Computed values

Sn₂S₂SeTe in P3m1, +1% biaxial strain in the (0001) plane, indexed on the ordered cell; PBE+D3(BJ); a: 3.837 angstrom; c: 11.90 angstrom
anatase TiO2 in I41/amd, F substituting for O, under +2.4% of biaxial strain in the (001) plane, 1 in 20; GGA-PBE; a: 3.894 angstrom; c: 9.414 angstrom; avg. dopant–NN distance (3 neighbors): 2.154 angstrom; volume change per atom: 0.289 %
ordered W₀.₂₅Mo₀.₇₅Se₂ in Pmm2; PBE+D3(BJ); a: 3.276 angstrom; unit-cell edge length b: 12.72 angstrom; c: 5.675 angstrom; theoretical density: 7.747 g/cm³; mean distance to the closest neighbouring atom: 2.527 angstrom; average distance from Mo to its 6 nearest neighbors: 2.527 angstrom
vacancy-ordered double perovskite Cs2WCl6 in Fm-3m, S substituting for Cl, 1 in 24; GGA-PBEsol; a: 10.15 angstrom; mean separation between the doped site and its nearest neighbour (NN): 2.156 angstrom; volume change per atom: 0.352 %